Computed values

Task: estimate the r2SCAN meta-GGA result for Hg2SnPbAs4 (I-42m).
Answer: lowest optical phonon at the zone centre (negative if imaginary) 11.00 cm⁻¹